DFT results

We ran DD-PBE0 on HSE06 geometries on In on Hf's site next to Lu on Hf's site in monoclinic HfO2 (P21/c) (charge -1, spin 1/2, about C1 symmetry, nucleus: Lu with 7 O at 2.15 to 2.30 Å, part of the defect, 2.23 Å from the atom with the most spin) (remark: this charge is never the stable one) and found that its local spin population from Voronoi analysis is -0.001 electrons.